Simulation summary

## bare, unpassivated amorphous InGaZnO4, surface O atom (bonded to Ga and In, and to Si of the adsorbate; 0.1 Å below the adsorbate-free surface's top heavy atom) beside intact adsorbed SiH3(NMe2), θ = 0.86 nm⁻²
HSE06 ΔSCF on r2SCAN+rVV10 geometries results
remark: its lab check passed, but had no case like this; one small patch, and a learned potential made the glass; at best metastable, as a reacted form is lower
O 1s core-level binding energy (CLBE, from the surface's pre-adsorption vacuum level, aligned to one measured peak): 536.87 eV
O 1s core-level shift with respect to the substrate line: 0.82 eV

## magnesia (MgO) (Fm-3m, #225), under uniaxial tension along [100], all other stress components relaxed
r2SCAN results
remark: past the first instability in r2SCAN
minimum phonon frequency over q-points commensurate with a small supercell at a tensile strain of 12.5% (excluding acoustic modes at Γ, imaginary given as negative): -3.93 THz
minimum phonon frequency over q-points commensurate with a small supercell at a tensile strain of 15% (excluding acoustic modes at Γ, imaginary given as negative): -4.96 THz

## a-Si2N2O (1.7 NH2 nm⁻², 3.4 OH nm⁻², 3.4 NH nm⁻²), etch step (*NH)2(*O)Si(OH) + H2O(g) → (*NH)(*O)Si(OH)2 + *NH2 (H2O breaking the Si-N back bond), 1.18 nm² slab cell, reaction at the Si with starting bonds of 1.62 and 1.66 Å to O and 1.70 and 1.73 Å to N, of which the 1.73 Å one is cleaved
r2SCAN+rVV10 results
remark: one patch of a glass that a learned potential made; one site of one small amorphous model; the surface is metastable, as it has a lower form
zero-point vibrational energy (ZPVE) correction to the barrier height from the adsorbed state: -0.05 eV
ZPE correction to the transition-state energy relative to the separated reactants: 0.05 eV
ZPE correction to E_ads (before reaction): 0.09 eV

## H/NiSi(010) (coverage 28.3 atoms nm⁻², clean starting surface, Pnma cell with b shortest), 1.13 nm² slab cell
r2SCAN+rVV10 results
remark: a rebuilt layer, which a real surface needn't reach; from a provisional projection; the starting surface has a lower form
pre-modification ⟨ICOHP(Si–Ni)⟩ over unbroken backbonds of outward-displaced surface Si coordinated by 4 added H: -2.30 eV
mean ICOHP of unbroken Si–Ni backbonds after surface modification (lifted surface Si bound to 4 added H): -1.72 eV

## surface reaction CoCl2(ads) + B(ads) → CoCl(ads) + BCl(ads) on Co(0001)
r2SCAN+rVV10//rev-vdW-DF2 results
remark: this method puts whole depositions too far uphill
ΔE of reaction with adsorbates at infinite separation: -0.35 eV

## the gas-phase reaction [AlH2(OEt)]2 → 2 AlH2(OEt)
a collision-limit estimate on r2SCAN-D4//PBE0-D3(BJ) results
remark: not checked against measurements
log10 of the upper limit to the high-pressure-limit rate constant (s⁻¹) at 200 °C: -7.7
log10 of the upper limit to the high-pressure-limit rate constant (s⁻¹) at 300 °C: -2.9
log10 of the upper limit to the high-pressure-limit rate constant (s⁻¹) at 400 °C: 0.5

## gaseous TaOCl2⁻, singlet, anion of: dichlorooxotantalum
ωB97X-D3(BJ) results
net atomic charge of tantalum in the Hirshfeld scheme: 0.10 e
net atomic charge of oxygen in the Hirshfeld scheme: -0.47 e
per-atom Cl Hirshfeld charge: -0.31 e

## Ru replacing one Si atom at a depth of 3.1 Å in Ni-terminated δ-Ni2Si(100), indexed with b < a < c
rev-vdW-DF2 results
remark: this method missed its lab check on pure metals; the clean slab may be magnetic; a whole plane shifted sideways, so it may depend on the slab's size
E_sub (Ru replacing Si, solid Ru and Si as references): 3.08 eV

## reaction cyclo[CH2CH2CH2CHCHCH]* → chd* + H* on Mo/N-terminated β-Mo2N(001), chd: 1,3-cyclohexadiene
rev-vdW-DF2 results
C-H bond length in the transition state (breaking bond): 1.61 Å
magnitude of the imaginary vibrational wavenumber at the saddle point, slab kept rigid: 881 cm-1
total net Bader charge of the adsorbed species in the TS geometry: -0.95 e
ZPE correction to E_a,fwd: -0.14 eV

## bond scission of adsorbed SiCl2SiCl3 that gives SiCl3* and SiCl2* on the Si-terminated (111) surface of NiSi2
rev-vdW-DF2 results
remark: not checked against measurements
ΔE of reaction with adsorbates at infinite separation: -0.27 eV

## HZO (HfZrO4) (Pc, #7), V_Zr–H_i pair, polar orthorhombic, layer-by-layer Hf/Zr ordering on (001), defect charge -1
r2SCAN results
remark: such values missed their lab check
O 1s binding energy shift from the defect-free crystal in the initial-state approximation, for one atom 3.0 Å from the defect centre (lower value of 2 site types at this distance): -0.84 eV
initial-state O 1s core-level shift (CLS, binding-energy scale) from pristine bulk for one atom in the shell 3.0 Å from the defect center, higher in value of the shell's 2 site classes: -0.77 eV
O 1s binding energy shift from the defect-free crystal in the initial-state approximation, for one atom 3.7 Å from the defect centre (lower value of 2 site types at this distance): -0.25 eV
initial-state O 1s core-level shift (CLS, binding-energy scale) from pristine bulk for one atom in the shell 3.7 Å from the defect center, higher in value of the shell's 2 site classes: -0.18 eV

## interface in the body-centred cubic W(110)/Os2Al3-type Ru2Al3(110) stack, written bottom/top, 13:3 surface unit cells matched, mismatch strain up to 2%, each crystal twisted by 1° from the previous one (close-packed rows)
PBEsol + Landauer transport results
remark: the same calculation in r2SCAN missed its lab check on sharp joins of pure metals; an idealized interface
AR: 2.71 fΩ m²
average probability that an electron coming from the lower W is reflected: 73.7 %
⟨R⟩ from the top Ru2Al3 side: 54.5 %
conductance per area from the Landauer formula: 0.2365 ×10¹⁵ S/m²

## gas-phase electron-impact dissociative ionization NiOI + e⁻ → O⁺ + NiI + 2e⁻
ωB97M-V//ωB97X-D3(BJ) results
remark: not checked against measurements; the double hybrid and the other functionals disagree
0 K thermochemical threshold energy: 16.75 eV

## bare Mo(110) surface, surface Mo atom (bonded to 10 Mo, and to Cl of the adsorbate; level with the adsorbate-free surface's top heavy atom; one of 7 alike) beside the adsorbed product of the step WCl5 → WCl4* + Cl*, θ = 0.89 nm⁻²
RPBE ΔSCF on r2SCAN+rVV10 geometries results
remark: its lab check passed, but had no case like this; the product may have lower forms
Mo 3d5/2 XPS peak position on a Fermi-referenced binding-energy scale calibrated with one measured line: 227.70 eV
Mo 3d5/2 core-level shift with respect to the substrate line: -0.20 eV

## one N atom replacing one O atom in amorphous In-Zn oxide (In:Zn atomic ratio 1:5), charge 0, with N bonded to Zn at 1.89 Å, Zn at 1.90 Å, Zn at 1.91 Å, In at 2.25 Å
r2SCAN results
remark: a learned potential made the glass
Bader charge q_Bader of that N: -1.31 e

## neutral He atom interacting with a neutral Ar atom in vacuum, μ < 0 if Ar is δ−, lowest-energy electronic solution found
scalar-relativistic r2SCAN results
dipole moment with the atoms 0.25 Å apart: 0.97 D
dipole moment with the atoms 0.3 Å apart: 0.45 D
dipole moment with the atoms 0.35 Å apart: 0.66 D
dipole moment with the atoms 0.4 Å apart: 0.95 D
dipole moment with the atoms 0.45 Å apart: 1.21 D
dipole moment with the atoms 0.5 Å apart: 1.39 D

## w-GaN:(Be,O) with Be substituting 2.08% of cations and O substituting 2.08% of anions, zero stress, one Ga47BeN47O special quasirandom structure (SQS)
r2SCAN+rVV10 results
average Bader charge per Ga atom: 1.67 e
average Bader charge per Be atom: 1.74 e
average Bader charge per N atom: -1.68 e
average Bader charge per O atom: -1.37 e

## pristine W(110), MoCl5 adsorbed on a full inhibitor layer of butanethiol (bound by BuSH → C4H9* + S* + ½ H2; 2.7 per nm²), in-plane cell area 1.48 nm², pressure of the gas 10 Pa
transition-state theory on r2SCAN+rVV10 results
remark: not checked against measurements; the inhibitors move aside, over an unknown barrier; with estimated vibrations
log10 of the fractional coverage of physisorbed or chemisorbed intact molecules in equilibrium with the gas at 400 °C, not counting reactions: 0.0

## surface reaction Ti(CH3)Cl3* + SiCl3* ⟶ Ti(CH3)Cl2* + SiCl4* on the Si-terminated C54-TiSi2(111) slab
harmonic transition-state theory on r2SCAN+rVV10//rev-vdW-DF2 results
remark: the same calculation in rev-vdW-DF2 missed its lab check on barriers; only an estimate, as no saddle converged
log10 of the forward rate constant in s⁻¹ at 200 °C, per site at unit coverages: -2.5
log10 of the forward rate constant in s⁻¹ at 300 °C, per site at unit coverages: 0.1
log10 of the forward rate constant in s⁻¹ at 400 °C, per site at unit coverages: 1.9

## aqueous cleavage of the In-O bond of In(OH)2(H2O)-OZn(OH)(H2O)2 (a cluster model of an oxide of In, Ga, Zn or Sn, such as IGZO or ITO) by oxalic acid, 3 additional explicit water molecules, 1 M etchant, pathway in which the metal first binds the incoming group
LC-ωPBE-D3(BJ)/SMD//B3LYP-D4 results
remark: this method missed its lab check; the change with temperature is unreliable; the metal has fewer neighbors than in many solids, so may react far more easily than its film; the metal may hold too few waters; ωB97M-V's barriers on metals are below measured ones; forms with a further bridge, which can be much lower, were left out
log10 of the Eyring rate constant per bond (s⁻¹) at 80 °C and 1 M etchant: 7.3

## the gas-phase dissociation CuCl(C2H4)⁺ → Cu(C2H4)⁺ + Cl
ωB97M-V//ωB97X-D3(BJ) results
remark: not checked against measurements; unsure, as CCSD(T) disagrees; the double hybrid and the other functionals disagree
E_diss at 0 K: 1.51 eV

## the gas-phase ion-pair formation e⁻ + GeH2(vinyl) → GeH(vinyl)⁺ (rearranged) + H⁻ + e⁻
r2SCAN-D4//ωB97X-D3(BJ) results
remark: not checked against measurements
0 K thermochemical threshold energy: 9.02 eV

## amorphous Si3N4 with surface densities of 4.3 NH2 and 4.3 NH per nm², reaction [C5H7O2]* + Ru(C6H6)(chd) → [C5H7O2]Ru(C6H6)* + chd (Ru(C6H6)(chd) = (benzene)(1,3-cyclohexadiene)ruthenium) at a full inhibitor layer of acetylacetone (enol) (bound by Hacac + NH2* → C5H7O2* + NH3; 3.4 per nm²), in-plane cell area 1.16 nm², pressure of the gas 10 Pa
transition-state theory on rev-vdW-DF2//r2SCAN+rVV10 results
remark: not checked against measurements; from a constrained structure, not a true saddle; its edge-sharing tetrahedra may be unusually reactive; one patch of a glass that a learned potential made; the products lie above the transition state; the slab has a lower form; with estimated vibrations
Arrhenius parameter E_a for the rate constant from the adsorbed state at 250 °C: 2.66 eV
log10 of the forward rate constant from the adsorbed state (s⁻¹) at 250 °C: -12.4
log10 of the reactive uptake coefficient at 250 °C: -28.5

## neutral Si atom interacting with a neutral Rh atom in vacuum, lowest electronic state found, interaction energy divided by the bare nuclear Coulomb repulsion
scalar-relativistic r2SCAN results
remark: not checked against measurements
screening function at an interatomic distance of 1.1 Å: 0.00697
screening function at an interatomic distance of 1.2 Å: 0.00445
screening function at an interatomic distance of 1.3 Å: 0.00271
screening function at an interatomic distance of 1.4 Å: 0.00149
screening function at an interatomic distance of 1.5 Å: 0.000643
screening function at an interatomic distance of 1.6 Å: 4.45e-05

## tetragonal (P42/nmc) HfO2 with uncompensated vacancies on 1.56% of the O sites, clamped to the polar phase's (111) plane at +2% biaxial strain, in its own lowest orientation, Hf32O63 cell
LDA results
remark: the same calculation in r2SCAN+rVV10 missed its lab check; the tetragonal cell is distorted, and is tetragonal only on average
average low-frequency dielectric constant at constant strain: 32.5
static κ normal to the film at fixed strain, fourfold axis about 55° off the film normal: 26.1
ε_min^S (static, smallest principal value): 18.3
intermediate principal component of the static permittivity tensor (clamped): 31.2
ε_max^S (static, largest principal value): 48.2

## gaseous Mo(iPr)Cl5
PBE0-D3(BJ) results
dipole moment μ: 4.95 D
E(HOMO): -7.66 eV
calculated HOMO/LUMO gap, ΔE_H-L: 2.82 eV
zero-point vibrational correction: 263.5 kJ mol⁻¹
absolute entropy at 298 K (standard state): 483 J/(mol K)
ω of the strongest IR band (harmonic): 406 cm-1

## Ba7Al4Ge9 (Fmm2, #42), r2SCAN-optimized geometry with lattice parameters c < a < b
r2SCAN + spin-orbit coupling + Boltzmann transport with a constant mean free path results
remark: the same calculation in r2SCAN missed its lab check; so anisotropic that a polycrystal's value can lie far from the mean
Hall carrier concentration n_H at 295 K (from the magnitude of the mean R_H): 1.22 ×10²² cm⁻³
carrier Hall mobility normalised to a mean free path of 1 nm at 295 K: 0.815 cm²/(V s)

## TiTaN2 (I41/amd), Ni migration by the vacancy mechanism, an ordered alloy, on N's site, paired with a vacancy of N
PBEsol on r2SCAN geometries results
remark: not checked against measurements; activation energies built on it missed their lab check
migration energy in the (001) plane: 2.79 eV
upper bound on the migration barrier for three-dimensional diffusion: 2.79 eV
energy of the highest solute–vacancy exchange transition state above the lowest-energy solute–vacancy pair: 2.31 eV

## interstitial Cl in a non-crystalline In-Ga-Zn mixed oxide (In:Ga:Zn = 1:2:1 by moles of metal), site where the -1 charge state is a chloride anion, Cl coordinated to one Zn at 2.31 Å and two In at 2.96 and 2.99 Å, E_F at the conduction band edge, with respect to 1/2 Cl2
HSE06 (relaxed in HSE06) results
remark: a learned potential made the glass; not checked against measurements; one site in one model
energy of formation for charge state -1: -1.71 eV

## Si0.5Ge0.5(100)-(2×1):H (one H per dimer atom), etch step (*Ge)(*GeH)(*Si)SiH + HCl(g) → (*GeH)(*Si)SiHCl + *GeH (HCl breaking the Si-Ge back bond), target Si bound before the step to H at 1.49 Å, another Si at 2.36 Å and two Ge neighbours at 2.40 and 2.45 Å, 2.40 Å bond severed, in-plane cell area 1.22 nm²
rev-vdW-DF2//r2SCAN+rVV10 results
remark: r2SCAN+rVV10 missed its lab check on barriers; a lower path may exist; one random arrangement of the alloy
intrinsic activation barrier (referenced to the adsorbed reactants): 1.25 eV
transition-state energy relative to the separated reactants: 1.05 eV
reverse activation barrier: 1.09 eV
overall activation barrier ΔE‡ (largest uphill difference between any state and a subsequent one): 1.25 eV

## amorphous indium zinc oxide with an atomic In:Zn ratio of 1:2, O atom (bonded to 1 In and 3 Zn; 3.21 Å from the defect) at an O vacancy holding one H (charge -1; as H on metal; the missing O was bonded to 1 In and 2 Zn; nearest metals Zn at 1.8 Å, Zn at 2.0 Å, In at 2.2 Å, In at 3.2 Å and Zn at 3.3 Å)
HSE06 on r2SCAN geometries results
remark: such values missed their lab check; a learned potential made the glass; it may ionize in a larger cell; metals trap two of the electrons, and in HSE06 such forms are almost never as stable as charge +1
¹⁷O QCC (C_Q): -2.52 MHz

## V_O–H complex near the a-Al2O3/a-In3GaZn2O8 interface, 6.7 Å into the a-In3GaZn2O8 from interface 2
HSE06 results
remark: one site in one model; the defect moves or rebonds away from this site; a lower structure may be missing; the passivant doesn't stay bonded at the defect; includes a wider rearrangement of the stack; not checked against measurements
energy released on binding a free H atom, with the Fermi level at the valence-band maximum of amorphous In3GaZn2O8: 4.90 eV
binding energy of H relative to a free H atom (positive if bound), Fermi level at midgap of amorphous In3GaZn2O8: 3.77 eV
binding energy of H relative to a free H atom (positive if bound), Fermi level at the CBM of amorphous In3GaZn2O8: 2.64 eV